Calculated properties

Calculations on the (001) surface of MnPt4Zn3 (I4/mmm) (ending in half a plane of Zn over 2 Pt) with r2SCAN yield a moment within spheres of topmost atoms (Mn) of 4.03 μB. Calculations on Ho2Cu(SO4)2(TeO3)2(010) surface (#2) (O-terminated, with O and Te beneath) with r2SCAN (remark: 4f moments left out) yield a moment within spheres of topmost atoms (Cu) of 0.69 μB. Calculations on Sr2Rh3Ir(01-12) surface (#166) (terminated by a half-occupied layer of RhIr, with Sr beneath) with r2SCAN yield a moment within spheres of topmost atoms (Ir) of 0.47 μB. Calculations on Ti3Fe2Ga3(10-10) surface (#189) (terminated by a half-occupied layer of TiGa, with Ga beneath) with r2SCAN yield a moment within spheres of topmost atoms (Ti) of 0.63 μB. With r2SCAN+U+rVV10, we obtain for the (100) surface of NH4CoPO4·H2O (Pmn21) (ending in O over 2 H) a moment within spheres of topmost atoms (Co) of 2.52 μB. With r2SCAN, we obtain for La5Pb3(0001) surface (#193) (terminated by a half-occupied layer of La, with La3Pb3 beneath) a moment within spheres of topmost atoms (La) of 0.32 μB. With r2SCAN+U, we obtain for the (010) surface of Sr2Ni(PO4)2 (P21/c) (ending in Sr over O) a moment within spheres of topmost atoms (Ni) of 1.69 μB. With r2SCAN+rVV10, we obtain for the (010) surface of Na2Ir(OH)6 (P-1) (ending in H over O) a moment within spheres of topmost atoms (Ir) of 0.48 μB.